Computed values

hexagonal Er$_{3}$BeCrS$_{7}$ (P6$_{3}$, No. 173) by r²SCAN → largest spin moment within a sphere without 4f moments 2.62 μB, mean spin splitting in the top 1 eV of filled states 0.016 eV, mean spin splitting in the bottom 1 eV of empty states 0.020 eV, best other order less best altermagnet 0.0 meV per magnetic atom
tetragonal Sm$_{2}$Fe$_{2}$O$_{3}$Se$_{2}$ (I4/mmm, No. 139) by r²SCAN → largest spin moment within a sphere without 4f moments 3.17 μB, best other order less best altermagnet -37 meV per magnetic atom
trigonal TmCrTeO$_{6}$ (P$\bar{3}$1c, No. 163) by r²SCAN+U → largest spin moment within a sphere without 4f moments 2.42 μB
tetragonal DyTi$_{2}$Ga$_{4}$ (I4/mmm, No. 139) by r²SCAN → largest spin moment within a sphere without 4f moments 0.76 μB
orthorhombic Nd$_{2}$Cu$_{2}$O$_{5}$ (Pbam, No. 55) by r²SCAN+U → largest spin moment within a sphere without 4f moments 0.60 μB, best other order less best altermagnet -118 meV per magnetic atom
Sm2Cu(SO4)2(TeO3)2 (P-1) by r²SCAN+U → largest spin moment within a sphere without 4f moments 0.72 μB
monoclinic Sm$_{2}$MnTiO$_{6}$ (P2$_{1}$/c, No. 14) by r²SCAN+U → largest spin moment within a sphere without 4f moments 4.17 μB, best other order less best altermagnet -1.7 meV per magnetic atom
monoclinic PrVO$_{3}$ (P2$_{1}$/c, No. 14) by r²SCAN+U → largest spin moment within a sphere without 4f moments 1.49 μB, best other order less best altermagnet -1.0 meV per magnetic atom
NdCrB4 (Pbam) by r²SCAN → largest spin moment within a sphere without 4f moments 1.84 μB, best other order less best altermagnet -238 meV per magnetic atom
terbium ruthenate pyrochlore by r²SCAN → largest spin moment within a sphere without 4f moments 1.17 μB
tetragonal TbMn$_{2}$Si$_{2}$ (I4/mmm, No. 139) by r²SCAN → largest spin moment within a sphere without 4f moments 3.18 μB
Pr2NiO4 (P42/ncm) by r²SCAN+U → largest spin moment within a sphere without 4f moments 1.61 μB, mean spin splitting in the top 1 eV of filled states 0.007 eV, mean spin splitting in the bottom 1 eV of empty states 0.004 eV, best other order less best altermagnet 0.0 meV per magnetic atom
orthorhombic Tb$_{3}$MnB$_{7}$ (Cmcm, No. 63) by r²SCAN → largest spin moment within a sphere without 4f moments 1.73 μB
Ho3ReO7 (C2221) by r²SCAN → largest spin moment within a sphere without 4f moments 0.83 μB, mean spin splitting in the top 1 eV of filled states 0.013 eV, mean spin splitting in the bottom 1 eV of empty states 0.004 eV, best other order less best altermagnet 1.9 meV per magnetic atom
Ga2Co3Er (P6/mmm, No. 191) by r²SCAN → largest spin moment within a sphere without 4f moments 1.85 μB
tetragonal DyCr$_{2}$Ge$_{2}$ (I4/mmm, No. 139) by r²SCAN → largest spin moment within a sphere without 4f moments 3.09 μB
Sn6Fe6Tm (P6/mmm, No. 191) by r²SCAN → largest spin moment within a sphere without 4f moments 2.71 μB, best other order less best altermagnet -297 meV per magnetic atom
monoclinic Sm$_{2}$CoGe$_{2}$ (C2/m, No. 12) by r²SCAN → largest spin moment within a sphere without 4f moments 1.40 μB
hexagonal TmMn$_{2}$ (P6$_{3}$/mmc, No. 194) by r²SCAN → largest spin moment within a sphere without 4f moments 3.81 μB, best other order less best altermagnet -61 meV per magnetic atom
PrCrB4 (Pbam) by r²SCAN → largest spin moment within a sphere without 4f moments 1.88 μB, best other order less best altermagnet -246 meV per magnetic atom
green phase BaHo$_{2}$CuO$_{5}$ by r²SCAN+U → largest spin moment within a sphere without 4f moments 0.65 μB, best other order less best altermagnet -2.5 meV per magnetic atom
tetragonal holmium chromate (I4$_{1}$/a, No. 88) by r²SCAN+U → largest spin moment within a sphere without 4f moments 0.80 μB